{"formula": "a free-standing (-111) film of 2 cation layers cut from monoclinic (P21/c) Hf0.5Zr0.5O2", "case": "Hf and Zr in alternate planes, with 4 × (O replaced by 2 F) on each face per 44 Å² cell", "xc": "r²SCAN+rVV10", "remark": "not checked against measurements; it may have no barrier to the lower form; only metastable", "mean bond length of F bound to 1 cation (at the face with the lower vacuum level) [Å]": 1.88, "mean Bader charge of F bound to 1 cation (at the face with the lower vacuum level) [e]": -0.64, "average bond length d_avg of F coordinated to 2 metal atoms at the surface with lower E_vac [Å]": 2.16, "average Bader charge of F bonded to 2 cations at the surface with the lower vacuum level [e]": -0.72, "average bond length d_avg of F coordinated to 3 metal atoms at the surface with lower E_vac [Å]": 2.22, "average Bader charge of F bonded to 3 cations at the surface with the lower vacuum level [e]": -0.77}
{"formula": "free-standing (100) slab of nonpolar orthorhombic (Pbcn) HfO2 with 6 cation layers", "case": "indexed in a 4.9 × 5.7 × 5.2 Å basis, double-sided HF adsorption, 1 per side per 30 Å² cell", "xc": "r²SCAN+rVV10", "remark": "not checked against measurements", "bond length averaged over surface fluorine atoms attached to 1 cation [Å]": 1.96, "⟨q_Bader⟩ for surface F coordinated by 1 cation [e]": -0.75, "⟨M–O⟩ bond length of 2-coordinated surface O atoms [Å]": 1.95, "average Bader charge of surface O_2c [e]": -1.20, "⟨M–O⟩ bond length of 3-coordinated surface O atoms [Å]": 2.07, "average Bader charge of surface O_3c [e]": -1.29}
{"formula": "Pca2_1 ZrO2 (111) slab in vacuum (2 cation layers)", "case": "[001] polar axis, fluorine replacing oxygen 2 for 1, 4 O replaced per 46 Å² on each face, face polarity from the unrelaxed cut", "xc": "r²SCAN+rVV10", "remark": "not checked against measurements; the film left that phase as it relaxed, and what it became depends on the search; the phase may yet survive in DFT", "mean bond length of F bound to 1 cation (at the polarization's negative face) [Å]": 1.88, "mean Bader charge of F bound to 1 cation (at the polarization's negative face) [e]": -0.66, "⟨M–F⟩ bond length of 2-coordinated F at the negative polar (P⁻) termination [Å]": 2.15, "avg. F Bader charge (bound to 2 cations, negative polar face) [e]": -0.75, "⟨M–O⟩ bond length of 3-coordinated O at the negative polar (P⁻) termination [Å]": 2.12, "avg. O Bader charge (bound to 3 cations, negative polar face) [e]": -1.29}